First-principles data

low-density a-InGaZnO₄ (ρ = 5.53 g/cm³), Zn atom (neighbours O at 1.93, 1.93, 2.15 and 2.27 Å; H at 1.80 Å; nearest metal Zn at 2.96 Å; 1.8 Å from the defect) at interstitial H (charge 0; as H on metal; nearest metals Zn at 1.8 Å, Zn at 1.8 Å, Zn at 2.5 Å, Zn at 2.6 Å and Ga at 2.8 Å) by r2SCAN (remark: a learned potential made the glass; the structure isn't a minimum in HSE06; the isotropic part lacks core polarization; this form is never the stable one in HSE06) -> isotropic ⁶⁷Zn hyperfine coupling -23.6 MHz, principal ⁶⁷Zn hyperfine value (smallest in size) -6.1 MHz, principal ⁶⁷Zn hyperfine value (middle in size) -30.8 MHz, principal ⁶⁷Zn hyperfine value (largest in size) -33.7 MHz
amorphous Ga-Zn oxide (Ga:Zn = 1:1), Zn atom (neighbours O at 1.91, 1.92, 2.01 and 2.02 Å; nearest metal Ga at 2.94 Å; 3.72 Å from the defect) at an O vacancy holding one H (charge 0; as H on metal; the missing O was bonded to 2 Ga and 2 Zn; nearest metals Ga at 1.8 Å, Ga at 1.8 Å, Zn at 2.3 Å, Zn at 2.3 Å and Zn at 3.5 Å) by HSE06 on r2SCAN geometries (remark: not checked against measurements; a learned potential made the glass; the isotropic part lacks core polarization; this form is never the stable one in HSE06) -> isotropic ⁶⁷Zn hyperfine coupling 14.8 MHz, principal ⁶⁷Zn hyperfine value (smallest in size) 13.9 MHz, principal ⁶⁷Zn hyperfine value (middle in size) 14.2 MHz, principal ⁶⁷Zn hyperfine value (largest in size) 16.5 MHz
amorphous oxide with a metal composition of In:Ga:Zn = 1:3:2, Zn atom (neighbours O at 1.88, 1.92 and 2.03 Å; nearest metal Ga at 2.85 Å; 2.11 Å from the defect) at an O vacancy (charge +1; the missing O was bonded to 2 In and 2 Zn; nearest metals In at 2.0 Å, Zn at 2.1 Å, Zn at 2.3 Å, In at 2.8 Å and Zn at 3.2 Å) by HSE06 on r2SCAN geometries (remark: not checked against measurements; a learned potential made the glass; the isotropic part lacks core polarization; this form is never the stable one in HSE06) -> isotropic ⁶⁷Zn hyperfine coupling 50.2 MHz, principal ⁶⁷Zn hyperfine value (smallest in size) 45.4 MHz, principal ⁶⁷Zn hyperfine value (middle in size) 47.7 MHz, principal ⁶⁷Zn hyperfine value (largest in size) 57.4 MHz
amorphous Ga-Zn oxide (Ga:Zn = 1:2), Zn atom (neighbours O at 1.88, 1.92 and 2.05 Å; nearest metal Zn at 2.66 Å; 2.2 Å from the defect) at an O vacancy (charge +1; the missing O was bonded to 1 Ga and 2 Zn; nearest metals Ga at 1.9 Å, Zn at 2.2 Å, Zn at 2.3 Å, Zn at 3.3 Å and Zn at 3.4 Å) by LAK on r2SCAN geometries (remark: not checked against measurements; a learned potential made the glass; the isotropic part lacks core polarization; this form is never the stable one in HSE06) -> isotropic ⁶⁷Zn hyperfine coupling 12.7 MHz, principal ⁶⁷Zn hyperfine value (smallest in size) 8.8 MHz, principal ⁶⁷Zn hyperfine value (middle in size) 11.6 MHz, principal ⁶⁷Zn hyperfine value (largest in size) 17.7 MHz
amorphous oxide with a metal composition of In:Ga:Zn = 2:3:1, Zn atom (neighbours O at 1.91, 1.97, 2.03, 2.09 and 2.47 Å; nearest metal In at 2.91 Å; 4.85 Å from the defect) at an O vacancy (charge +1; the missing O was bonded to 2 In and 1 Ga; nearest metals In at 1.7 Å, Ga at 1.8 Å, In at 2.5 Å, Ga at 2.9 Å and Zn at 3.0 Å) by LAK on r2SCAN geometries (remark: not checked against measurements; a learned potential made the glass; the isotropic part lacks core polarization; this form is never the stable one in HSE06) -> isotropic ⁶⁷Zn hyperfine coupling 14.9 MHz, principal ⁶⁷Zn hyperfine value (smallest in size) 13.8 MHz, principal ⁶⁷Zn hyperfine value (middle in size) 14.1 MHz, principal ⁶⁷Zn hyperfine value (largest in size) 16.7 MHz
amorphous oxide with a metal composition of In:Ga:Zn = 1:2:1, Zn atom (neighbours O at 1.92, 1.94, 1.97 and 2.02 Å; nearest metal Zn at 2.93 Å; 4.67 Å from the defect) at an O vacancy (charge +1; the missing O was bonded to 3 Ga; nearest metals Ga at 1.7 Å, Ga at 2.7 Å, Ga at 3.2 Å, Zn at 3.3 Å and Zn at 3.4 Å) by r2SCAN (remark: not checked against measurements; a learned potential made the glass; the isotropic part lacks core polarization; this form is never the stable one in HSE06) -> isotropic ⁶⁷Zn hyperfine coupling 16.8 MHz, principal ⁶⁷Zn hyperfine value (smallest in size) 16.1 MHz, principal ⁶⁷Zn hyperfine value (middle in size) 16.3 MHz, principal ⁶⁷Zn hyperfine value (largest in size) 18.1 MHz
In-Zn-O in the amorphous phase (In:Zn at. ratio 1:1), Zn atom (neighbours O at 1.97, 1.98, 2.04, 2.06 and 2.15 Å; nearest metal Zn at 2.81 Å; 3.72 Å from the defect) at interstitial H (charge 0; as H on metal; nearest metals Zn at 1.8 Å, Zn at 1.8 Å, In at 3.6 Å, In at 3.6 Å and Zn at 3.6 Å) by HSE06 on r2SCAN geometries (remark: a learned potential made the glass; the isotropic part lacks core polarization; this form is never the stable one in HSE06) -> isotropic ⁶⁷Zn hyperfine coupling -5.2 MHz, principal ⁶⁷Zn hyperfine value (smallest in size) -4.3 MHz, principal ⁶⁷Zn hyperfine value (middle in size) -5.4 MHz, principal ⁶⁷Zn hyperfine value (largest in size) -5.9 MHz
amorphous In-Ga-Zn oxide (In:Ga:Zn = 1:3:6), Zn atom (neighbours O at 1.88, 1.94 and 2.04 Å; nearest metal Ga at 3.00 Å; 1.89 Å from the defect) with the most spin in its sphere at an O vacancy (charge +1; the missing O was bonded to 4 Zn; nearest metals Zn at 1.9 Å, Zn at 2.0 Å, Zn at 2.3 Å, Zn at 2.5 Å and Zn at 2.6 Å) by LAK on r2SCAN geometries (remark: not checked against measurements; a learned potential made the glass; it may ionize in a larger cell; the isotropic part lacks core polarization; this form is never the stable one in HSE06) -> isotropic ⁶⁷Zn hyperfine coupling 167 MHz, principal ⁶⁷Zn hyperfine value (smallest in size) 157 MHz, principal ⁶⁷Zn hyperfine value (middle in size) 163 MHz, principal ⁶⁷Zn hyperfine value (largest in size) 181 MHz
Ga-Zn-O in the amorphous phase (Ga:Zn at. ratio 1:5), Zn atom (neighbours O at 1.86, 1.93 and 1.96 Å; nearest metal Ga at 2.52 Å; 2.68 Å from the defect) at an O vacancy holding one H (charge 0; as H on metal; the missing O was bonded to 1 Ga and 3 Zn; nearest metals Ga at 1.7 Å, Zn at 2.2 Å, Zn at 2.3 Å, Zn at 2.7 Å and Zn at 3.3 Å) by r2SCAN (remark: not checked against measurements; a learned potential made the glass; it may ionize in a larger cell; the isotropic part lacks core polarization; this form is never the stable one in HSE06) -> isotropic ⁶⁷Zn hyperfine coupling 121 MHz, principal ⁶⁷Zn hyperfine value (smallest in size) 107 MHz, principal ⁶⁷Zn hyperfine value (middle in size) 111 MHz, principal ⁶⁷Zn hyperfine value (largest in size) 145 MHz
amorphous In-Ga-Zn oxide (In:Ga:Zn = 4:2:3), Zn atom (neighbours O at 1.97, 1.98, 2.15 and 2.20 Å; nearest metal In at 3.06 Å; 2.03 Å from the defect) at an O vacancy (charge +1; the missing O was bonded to 3 In and 1 Zn; nearest metals Zn at 2.0 Å, In at 2.1 Å, In at 2.6 Å, In at 3.1 Å and Zn at 3.6 Å) by HSE06 on r2SCAN geometries (remark: not checked against measurements; a learned potential made the glass; it may ionize in a larger cell; the isotropic part lacks core polarization; this form is never the stable one in HSE06) -> isotropic ⁶⁷Zn hyperfine coupling 78.0 MHz, principal ⁶⁷Zn hyperfine value (smallest in size) 75.6 MHz, principal ⁶⁷Zn hyperfine value (middle in size) 76.4 MHz, principal ⁶⁷Zn hyperfine value (largest in size) 82.1 MHz
In-Zn-O in the amorphous phase (In:Zn at. ratio 1:3), Zn atom (neighbours O at 1.97, 2.01, 2.02 and 2.03 Å; H at 1.74 Å; nearest metal Zn at 2.86 Å; 1.74 Å from the defect) at interstitial H (charge 0; as H on metal; nearest metals Zn at 1.7 Å, Zn at 1.8 Å, Zn at 2.5 Å, Zn at 2.8 Å and Zn at 2.8 Å) by LAK on r2SCAN geometries (remark: a learned potential made the glass; the structure isn't a minimum in HSE06; the isotropic part lacks core polarization; this form is never the stable one in HSE06) -> isotropic ⁶⁷Zn hyperfine coupling -46.5 MHz, principal ⁶⁷Zn hyperfine value (smallest in size) -30.6 MHz, principal ⁶⁷Zn hyperfine value (middle in size) -46.2 MHz, principal ⁶⁷Zn hyperfine value (largest in size) -62.7 MHz
In-Zn-O in the amorphous phase (In:Zn at. ratio 1:5), Zn atom (neighbours O at 1.97, 2.02, 2.03 and 2.10 Å; H at 1.67 Å; nearest metal Zn at 2.73 Å; 1.67 Å from the defect) at interstitial H (charge 0; as H on metal; nearest metals Zn at 1.7 Å, Zn at 1.7 Å, Zn at 2.5 Å, Zn at 2.9 Å and Zn at 3.0 Å) by r2SCAN (remark: a learned potential made the glass; the structure isn't a minimum in HSE06; the isotropic part lacks core polarization; this form is never the stable one in HSE06) -> isotropic ⁶⁷Zn hyperfine coupling -34.5 MHz, principal ⁶⁷Zn hyperfine value (smallest in size) -20.4 MHz, principal ⁶⁷Zn hyperfine value (middle in size) -30.0 MHz, principal ⁶⁷Zn hyperfine value (largest in size) -53.2 MHz
amorphous oxide with a metal composition of In:Ga:Zn = 2:1:2, Zn atom (neighbours O at 1.86, 1.90 and 1.97 Å; nearest metal Ga at 2.83 Å; 2.01 Å from the defect) at an O vacancy (charge +1; the missing O was bonded to 1 In, 1 Ga and 1 Zn; nearest metals Ga at 1.7 Å, Zn at 2.0 Å, In at 2.1 Å, In at 3.3 Å and Zn at 3.4 Å) by LAK on r2SCAN geometries (remark: not checked against measurements; a learned potential made the glass; the structure isn't a minimum in HSE06; the isotropic part lacks core polarization; this form is never the stable one in HSE06) -> isotropic ⁶⁷Zn hyperfine coupling 8.2 MHz, principal ⁶⁷Zn hyperfine value (smallest in size) -2.3 MHz, principal ⁶⁷Zn hyperfine value (middle in size) 4.4 MHz, principal ⁶⁷Zn hyperfine value (largest in size) 22.5 MHz
amorphous oxide with a metal composition of In:Ga:Zn = 1:1:2, Zn atom (neighbours O at 1.90 and 1.95 Å; nearest metal Ga at 2.82 Å; 1.78 Å from the defect) at an O vacancy holding one H (charge 0; as H on metal; the missing O was bonded to 1 Ga and 3 Zn; nearest metals Zn at 1.8 Å, Ga at 1.8 Å, Zn at 2.9 Å, Zn at 3.4 Å and Zn at 3.4 Å) by r2SCAN (remark: not checked against measurements; a learned potential made the glass; the isotropic part lacks core polarization; this form is never the stable one in HSE06) -> isotropic ⁶⁷Zn hyperfine coupling 263 MHz, principal ⁶⁷Zn hyperfine value (smallest in size) 250 MHz, principal ⁶⁷Zn hyperfine value (middle in size) 257 MHz, principal ⁶⁷Zn hyperfine value (largest in size) 282 MHz
In-Zn-O in the amorphous phase (In:Zn at. ratio 1:2), Zn atom (neighbours O at 1.91, 1.95, 1.99 and 2.02 Å; nearest metal Zn at 2.91 Å; 2.35 Å from the defect) at interstitial H (charge 0; as H on metal; nearest metals Zn at 1.7 Å, In at 2.2 Å, Zn at 2.3 Å, Zn at 2.7 Å and In at 3.2 Å) by r2SCAN (remark: a learned potential made the glass; the structure isn't a minimum in HSE06; the isotropic part lacks core polarization; this form is never the stable one in HSE06) -> isotropic ⁶⁷Zn hyperfine coupling -8.9 MHz, principal ⁶⁷Zn hyperfine value (smallest in size) -6.4 MHz, principal ⁶⁷Zn hyperfine value (middle in size) -8.6 MHz, principal ⁶⁷Zn hyperfine value (largest in size) -11.6 MHz